{"formula": "SiI2* dissociation to SiI* + I* on the CoSi2(110) surface exposing both Co and Si", "xc": "r²SCAN+rVV10//rev-vdW-DF2", "remark": "the same calculation in rev-vdW-DF2 missed its lab check", "TS energy vs. gas-phase reactant [eV]": -2.84}
{"formula": "Rh(acac)(CO)2* = Rh(acac)(CO)* + CO* on Al-covered Rh(111), 11.4 Al per nm²", "case": "1.57 nm² cell, acac: acetylacetonate", "xc": "r²SCAN+rVV10//rev-vdW-DF2", "remark": "the same calculation in rev-vdW-DF2 missed its lab check on clean surfaces' barriers; the layer has a lower arrangement that the search missed; the surface itself rearranges; the search may have missed a lower arrangement of the layer; the slab's lower magnetic state isn't used", "TS energy vs. gas-phase reactant [eV]": -4.03}
{"formula": "reaction Ir(C2H4)2(acac)* → Ir(C2H4)2* + acac* on Ir(111) precovered with 5.6 CO per nm²", "case": "1.61 nm² cell, acac: acetylacetonate", "xc": "RPBE//rev-vdW-DF2", "remark": "DFT didn't follow the whole path", "TS energy vs. gas-phase reactant [eV]": 2.90}
{"formula": "the reaction SiH3N(CH3)2* → SiH2N(CH3)2* + H* on Si-terminated TaSi2(10-12) precovered with 7.9 CH3O per nm²", "case": "1.53 nm² cell", "xc": "optB88-vdW//rev-vdW-DF2", "remark": "the same calculation in rev-vdW-DF2 missed its lab check on clean surfaces' barriers; the layer has a lower arrangement that the search missed; the surface itself rearranges; counts from the reactant's rearranged layer; the top may be too high, as its layer is in a higher form than the reactant's; the search may have missed a lower arrangement of the layer; may include a further rebuilding of the surface", "TS energy vs. gas-phase reactant [eV]": 0.97}
{"formula": "NiCl2* → NiCl* + Cl* on Ni-precovered Al/Ni-terminated NiAl(110) (22.4 Ni/nm²)", "case": "surface cell area 0.94 nm²", "xc": "r²SCAN+rVV10//rev-vdW-DF2", "remark": "the same calculation in rev-vdW-DF2 missed its lab check on clean surfaces' barriers; the saddle has no imaginary mode on a rigid slab; the surface itself rearranges; may include the slab's own magnetism; the program warned about an electronic state; the layer rearranges into a higher form than its reference, and a lower one may exist; the saddle is mainly another motion than the bond's breaking", "TS energy vs. gas-phase reactant [eV]": -3.97, "ETS(covered) − ETS(clean), both relative to the gas phase [eV]": -1.42}
{"formula": "surface reaction N2H4(ads) → 2 NH2(ads) on Mo(110) with CO preadsorbed at a coverage of 7.1 nm⁻²", "case": "surface cell area 1.12 nm²", "xc": "r²SCAN+rVV10//rev-vdW-DF2", "remark": "the same calculation in rev-vdW-DF2 missed its lab check on clean surfaces' barriers; any barrier to entering the layer is left out", "TS energy vs. gas-phase reactant [eV]": -1.65}
{"formula": "reaction Ru(C6H6)(tmm)* → Ru(CH2C(CH)CH2)(C6H6)* + H* on Ru(0001) precovered with 10.1 O per nm²", "case": "1.59 nm² cell, tmm: trimethylenemethane", "xc": "optB88-vdW//rev-vdW-DF2", "remark": "the same calculation in rev-vdW-DF2 missed its lab check on clean surfaces' barriers; any barrier to entering the layer is left out", "TS energy vs. gas-phase reactant [eV]": -0.07}
{"formula": "surface reaction Al(CH3)3(ads) → Al(CH3)2(ads) + CH3(ads) on Al/Rh-terminated RhAl(110) with preadsorbed Rh at a coverage of 15.8 nm⁻²", "case": "surface cell area 1.01 nm²", "xc": "RPBE//rev-vdW-DF2", "remark": "only an estimate, as no saddle converged; further bonds break past the saddle", "TS energy vs. gas-phase reactant [eV]": -1.19}
{"formula": "decomposition of SiCl3I* into SiCl2I* and Cl* over Si/Ti-terminated TiSi2(131) in the C54 phase (lattice constants ordered a < b < c)", "xc": "r²SCAN+rVV10//rev-vdW-DF2", "remark": "the same calculation in rev-vdW-DF2 missed its lab check; it probably has a faster way to split; further bonds break past the saddle", "TS energy vs. gas-phase reactant [eV]": -1.99}
{"formula": "the reaction WF6* → WF5* + F* on Si-terminated tetragonal WSi2(112) precovered with 3.2 N(CH3)2 per nm²", "case": "1.24 nm² cell", "xc": "optB88-vdW//rev-vdW-DF2", "remark": "the same calculation in rev-vdW-DF2 missed its lab check on clean surfaces' barriers; any barrier to entering the layer is left out", "TS energy vs. gas-phase reactant [eV]": -0.97}
{"formula": "reaction Al(CH3)3* → Al(CH3)2* + CH3* on Al-terminated RuAl(100) precovered with 2.5 (EtCp) per nm²", "case": "surface cell area 1.61 nm²", "xc": "optB88-vdW//rev-vdW-DF2", "remark": "the same calculation in rev-vdW-DF2 missed its lab check on clean surfaces' barriers; the barrier may be far too high, as the path may not begin at the reactant's lowest pose; the saddle has no imaginary mode on a rigid slab; the layer rearranges into a higher form than its reference, and a lower one may exist; the search may have missed a lower arrangement of the layer; any barrier to entering the layer is left out", "TS energy vs. gas-phase reactant [eV]": 0.08}
{"formula": "reaction Ni(iPr-dad)2* → Ni(CH3CH(CH3)NCHCHNC(CH3)CH3)(iPr-dad)* + H* on Ni/Si-terminated NiSi(111) precovered with 0.6 iPr-dad per nm²", "case": "1.54 nm² cell, iPr-dad: 1,4-diisopropyl-1,4-diazabutadiene", "xc": "r²SCAN+rVV10//rev-vdW-DF2", "remark": "the same calculation in rev-vdW-DF2 missed its lab check on clean surfaces' barriers; any barrier to entering the layer is left out", "TS energy vs. gas-phase reactant [eV]": -0.52}